rVV10 gives AuIrLa2Rh (Pm) (remark: doubtful: it includes the strain energy of another functional's geometry) a mixing energy relative to La2Rh2Au and La2Ir2Au in the Cmmm structure of -2.360 meV atom⁻¹.